Simulation summary

Formula & Symmetry & System & Theory & Remark & Liquid-phase diffusion constant ⟨D⟩ averaged over all atoms at the computed melting point, from DFT-MD [10⁻⁵ cm²/s] \\
\hline
MgAu₃Al₅ & Imm2 & temperature: melting, phases: both & ab initio molecular dynamics (PBEsol, at a learned potential's melting point) & with its light atoms made heavier & 0.8 \\